Computed values

HSE06+SOC run on beta-magnesium molybdate, conduction-band electrons finished: S (300 K, doping 1e+18 cm⁻³) = -659 μV/K, S (300 K, doping 1e+19 cm⁻³) = -461 μV/K, S (300 K, doping 1e+20 cm⁻³) = -267 μV/K, S (300 K, doping 1e+21 cm⁻³) = -100 μV/K
r2SCAN+SOC run on CaMgO2 (space group Pnma), holes finished: S (300 K, doping 1e+18 cm⁻³) = 675 μV/K, S (300 K, doping 1e+19 cm⁻³) = 477 μV/K, S (300 K, doping 1e+20 cm⁻³) = 283 μV/K, S (300 K, doping 1e+21 cm⁻³) = 112 μV/K
HSE06+SOC run on magnesium hafnium titanium nitride Mg3HfTi2N6 (space group C2/m), positive charge carriers (holes) finished: S (300 K, doping 1e+18 cm⁻³) = 478 μV/K, S (300 K, doping 1e+19 cm⁻³) = 288 μV/K, S (300 K, doping 1e+20 cm⁻³) = 132 μV/K, S (300 K, doping 1e+21 cm⁻³) = 62 μV/K
HSE06+SOC run on AgScP2Se6 (space group P-31c), holes finished: S (300 K, doping 1e+18 cm⁻³) = 678 μV/K, S (300 K, doping 1e+19 cm⁻³) = 480 μV/K, S (300 K, doping 1e+20 cm⁻³) = 284 μV/K, S (300 K, doping 1e+21 cm⁻³) = 98 μV/K
HSE06+SOC run on 1T-platinum diselenide (space group P-3m1), positive charge carriers (holes) finished: S (300 K, doping 1e+18 cm⁻³) = -90 μV/K, S (300 K, doping 1e+19 cm⁻³) = -12 μV/K, S (300 K, doping 1e+20 cm⁻³) = 73 μV/K
HSE06+SOC run on copper tantalum vanadium sulfide Cu6TaVS8 (space group P-4m2), positive charge carriers (holes) finished: S (300 K, doping 1e+18 cm⁻³) = 578 μV/K, S (300 K, doping 1e+19 cm⁻³) = 383 μV/K, S (300 K, doping 1e+20 cm⁻³) = 205 μV/K, S (300 K, doping 1e+21 cm⁻³) = 72 μV/K
r2SCAN+SOC run on potassium gold germanide K3AuGe4 (space group Pmmn), positive charge carriers (holes) (remark: The undoped crystal's own electrons and holes change the coefficient by 10 μV/K or more up to 10¹⁸ per cm³ at 900 K, and the second set's often at heavier doping and lower temperature too. Those values hang on the gap, and on giving electrons and holes the same relaxation time. r2SCAN usually makes a gap too narrow. HSE06 gives these bands a gap of 1.13 eV) finished: S (300 K, doping 1e+18 cm⁻³) = 583 μV/K, S (300 K, doping 1e+19 cm⁻³) = 384 μV/K, S (300 K, doping 1e+20 cm⁻³) = 186 μV/K, S (300 K, doping 1e+21 cm⁻³) = 54 μV/K
r2SCAN+SOC run on cristobalite-type BAsO4 (space group I-4), holes finished: S (300 K, doping 1e+18 cm⁻³) = 781 μV/K, S (300 K, doping 1e+19 cm⁻³) = 583 μV/K, S (300 K, doping 1e+20 cm⁻³) = 386 μV/K, S (300 K, doping 1e+21 cm⁻³) = 199 μV/K